Li on Ga's site next to a vacancy of O in β-Ga2O3 [C2/m] (on the O site with 3 Ga neighbours at a mean 1.91 Å and the Ga site with 6 O neighbours at a mean 2.00 Å, net spin 1 μB at charge -1 and 0 μB at charge -2, in a metastable form at charge -2) was studied in DD-r2SCAN (remark: one charge is never the lowest (negative U)), where its mass-weighted structural difference ΔQ = (Σ m_i ΔR_i²)^½ between charge states -1 and -2 equals 6.04 amu^½ Å and its maximum displacement of any atom between the q = -1 and q = -2 geometries equals 0.62 Å.
Ge-site-doped SiGe (F-43m) with 3.7×10²⁰ Mn atoms per cm³ (1.56% of that sublattice) (chemically ordered alloy, periodic neutral impurities, r2SCAN lattice of the undoped host, spin-orbit coupling neglected) was studied in LAK on r2SCAN geometries (remark: not checked against measurements; its carriers are neither clearly free nor bound), where its energy separation of the L valley from the lowest conduction band minimum in the undoped crystal equals 0.451 eV and its shift of the L-point conduction band valley relative to E_C after doping equals 0.018 eV.
thermal ALD of TiSi2 on Si/Ti-terminated C54-TiSi2(131) (axes a < b < c) from Ti(CH3)2Cp2, then SiCl4, then H2 (doses: 10 Pa for 2 s then 100 Pa for 10 s then 100 Pa for 10 s, with 5 s purges) was studied in a mean-field microkinetic model on optB88-vdW//rev-vdW-DF2 (worse than guessing on published processes) (remark: this model missed its lab check; the model has no sink for the precursor's carbon, so any that stays limits growth; self-limited growth, off the film's composition, with solid TiC favoured), where its net number of Si atoms deposited per unit area per cycle at 400 °C equals 0.00 atoms/nm² and its net number of Ti atoms deposited per unit area per cycle at 400 °C equals 1.0 atoms/nm².
A surface O atom (bonded to Al, and to B of the adsorbate; 0.1 Å below the adsorbate-free surface's top heavy atom) beside intact adsorbed BCl3 on OH/H-terminated AlN(101̄0) (one OH on each top-layer Al, one H on each top-layer N) (θ = 1.08 nm⁻²) was studied in r2SCAN ΔSCF on r2SCAN+rVV10 geometries (remark: its lab check passed, but had no case like this; the surface is metastable, as it has a lower form; a bond of the surface opens), where its E_B(O 1s) (adsorbate-free surface E_vac = 0, calibrated to one experimental line) equals 535.50 eV.